crystal & symmetry & theory & atomic volume [Å3/atom] \\
\hline
Ga4CdSb4S & R3m & DFT-HSE06 & 28.3 \\